Computed values

HISS predicts that InAl2B2As5 (No. 1) has a calculated widest gap near the Fermi level of 1.132 eV and a calculated gap between filled and empty levels of 1.132 eV. DFT (LDA) gives a neutral Zn vacancy (site 2 of 6) in Zn6S5Se (Pm) (24-atom cell, from the pure elements) (remark: doubtful: it includes the strain energy of another functional's geometry) a formation energy of 3.91 eV.